Calculated properties

[HSE06 hybrid DFT] S3Sr, (100) slab, thickness ≈ 13 Å, Te substituted for the outermost S: ionization potential (IP) = 5.61 eV
[HSE06 hybrid DFT] AgHfInPd(110) (F-43m), d_slab = 9.3 Å: WF = 4.37 eV